First-principles data

crystal; symmetry; system; method; IP [eV]
silver copper sulfide (AgCuS); #63; (100) face, 7.8 Å slab; GGA-PBE; 5.5
ilmenite MgSnO3; -; (11-20) face, 10.5 Å slab; r²SCAN+D3(BJ); 7.1